Calculated properties

Ba2 Nb2 O8 Pb1 [R$\bar{3}$m] was studied in LDA (remark: doubtful: it includes the strain energy of another functional's geometry), where its energy of mixing from Ba3Nb2O8 and Pb3Nb2O8 in the R-3m structure equals 23.17 meV/atom.